{"formula": "intermetallic CoNi3Au2Sn8", "sg": "Pm", "xc": "PBEsol", "electronic density of states near the Fermi level (within about 0.4 eV) [states/eV per atom]": 0.389}
{"formula": "LaFeS3 (lanthanum iron sulfide)", "sg": "Pnma", "xc": "PBEsol", "electronic density of states near the Fermi level (within about 0.4 eV) [states/eV per atom]": 0.752, "spin polarization around the Fermi energy [%]": -48.23, "highest spin magnetic moment among all atomic sites [μB]": 2.284}
{"formula": "intermetallic Ti8Mn3Ag", "sg": "P4/mmm", "xc": "HSE06", "electronic density of states near the Fermi level (within about 0.4 eV) [states/eV per atom]": 0.666}
{"formula": "Ti5Ni3Pd3Al", "sg": "Imm2", "xc": "rSCAN", "electronic density of states near the Fermi level (within about 0.4 eV) [states/eV per atom]": 1.051}
{"formula": "La4PdPt3Si4 (lanthanum palladium platinum silicide)", "sg": "Cc", "xc": "r2SCAN-L", "electronic density of states near the Fermi level (within about 0.4 eV) [states/eV per atom]": 0.642}
{"formula": "Hf3Ir5", "sg": "Pbam", "xc": "r2SCAN", "remark": "doubtful: the average over energy may be far from the value at the Fermi level itself, and can even change the other way", "electronic density of states near the Fermi level (within about 0.4 eV) [states/eV per atom]": 0.384}
{"formula": "intermetallic Mn12Sn5", "sg": "R32", "case": "lattice fixed to that of Mn12Ge5", "xc": "BEEF-vdW", "electronic density of states near the Fermi level (within about 0.4 eV) [states/eV per atom]": 1.053, "spin polarization around the Fermi energy [%]": 23.06, "highest spin magnetic moment among all atomic sites [μB]": 1.603}
{"formula": "CuCrTe2 (copper chromium telluride)", "sg": "Cm", "xc": "LDA", "remark": "not the ground state", "electronic density of states near the Fermi level (within about 0.4 eV) [states/eV per atom]": 0.410, "highest spin magnetic moment among all atomic sites [μB]": 2.991}